First-principles data

1. H3NO6Sr2 (space group #189): PW91 energy of formation -1.69 eV/atom
2. AlAs2Ga2N (space group #119): rev-vdW-DF2 energy of formation -0.22 eV/atom
3. AlGa3Li4O8 (space group #1): SevenNet-l3i5 (machine-learned potential) energy of formation -2.21 eV/atom
4. Mg3P2 (space group #206): DFT (PBE) energy of formation -0.69 eV/atom; vs experiment: formation enthalpy -464.42 kJ/mol, or -0.96269 eV/atom (298 K)